Calculated properties

Formula & Space group & Method & N(E) within ~0.2 eV of E$_F$ [states/eV per atom] \\
\hline
C3 Nb1 Ta2 & Immm, No. 71 & GGA-PBEsol & 0.312 \\